R-3m RbLuO2(0001) on I41/amd YPO4(100) by r2SCAN+rVV10 with HSE06 band edges -> valence offset (film less substrate) 5.83 eV, conduction offset (film less substrate) 3.13 eV
InGaO3(10-12)/Ba3As14(001) interface by r2SCAN+rVV10 with HSE06 band edges -> valence offset (film less substrate) -2.52 eV, conduction offset (film less substrate) -0.984 eV
YPd3(111) deposited on ZrS2(0001) by r2SCAN+rVV10 -> shortest distance across 2.47 Å, interface dipole -1.28 eV
NaBiO3(0001) deposited on CdTe(111)A, coincidence cell 2 by r2SCAN+rVV10 -> work of separation 0.433 J/m², shortest distance across 2.50 Å, interface dipole -2.02 eV
zinc-blende ZnSe (F-43m) by HSE06 with spin-orbit coupling where it matters, over all directions -> mean electron mass 0.14 electron masses [lab value: electron mass 0.14 m_e (298 K)]
Fd-3m C(110) on F-43m GaSb(110) by r2SCAN+rVV10 -> shortest distance across 1.98 Å
La2GeI2(0001)/GaSb(111)A interface by r2SCAN+rVV10 with HSE06 band edges -> valence offset (film less substrate) -0.239 eV, conduction offset (film less substrate) -0.218 eV
Cmc21 Rb2S3(010) on P63mc GaN(11-20) by r2SCAN+rVV10 with HSE06 band edges -> valence offset (film less substrate) 0.336 eV, conduction offset (film less substrate) -0.468 eV
2D heterostructure GaS/TiNBr by HSE06 with r2SCAN's spin-orbit shift -> computed lower sheet's gap 1.60 eV, computed upper sheet's gap 3.30 eV
I4/mmm MoSi2(001) on Pmn21 Cu2HgSiSe4(010) by r2SCAN+rVV10 -> shortest distance across 2.25 Å, interface dipole 0.169 eV
Ag3PSe4(010)/Ac2O3(0001) interface by r2SCAN+rVV10 with HSE06 band edges -> valence offset (film less substrate) 0.559 eV, conduction offset (film less substrate) -2.99 eV
HfN(100) deposited on RuAs2(101) by r2SCAN+rVV10 (remark: this method failed a lab check: work of separation) -> work of separation 2.87 J/m²
hexagonal La(0001) deposited on SrMg2Sb2(0001) by r2SCAN+rVV10 (remark: this method failed a lab check: work of separation) -> work of separation 1.53 J/m²
ZrRh3(100) deposited on NiSb(10-10) by r2SCAN+rVV10 -> work of separation 3.02 J/m², shortest distance across 2.52 Å, contact potential 0.0688 eV
La0.5Y0.5InO3/Ba0.5Sr0.5TiO3 on NdScO3(001) by a dielectric-dependent hybrid + spin-orbit coupling -> hole barrier from the first layer into the second -0.258 eV, computed first layer's gap 4.83 eV, computed second layer's gap 3.18 eV
NiSi(011) deposited on AgGaS2(101) by r2SCAN+rVV10 -> shortest distance across 2.17 Å, interface dipole -0.0119 eV